Calculated properties

formula	symmetry	theory	formation energy [eV per atom]
InGa3Al4N2P6	Cm	MACE-MPA-0+D3(BJ) (machine-learned potential)	-0.3